Computed values

- gas-phase reaction Ta((CH3)3CN)(N(CH3)2)3 → Ta((CH3)3CN)(CH3NCH2)(N(CH3)2) + HN(CH3)2: rev-vdW-DF2//PBE0-D3(BJ) (remark: not checked against measurements) enthalpy of reaction at 298 K 252.7 kJ mol⁻¹